Calculated properties

formula & symmetry & system & theory & remark & hole effective mass mh* harmonically averaged over directions [m_0] \\
\hline
Hf₄Pt₃NiGe₄ & R3m & - & LDA & - & 0.424 \\
SnSi₂C₃ & I4̄m2 & -2.4% biaxial strain in the (001) plane & SCAN & doubtful & 0.436 \\